- NaAgF2 (P21/m), +2% uniaxial strain along [100], other dimensions held: HSE computed bandgap 2.71 eV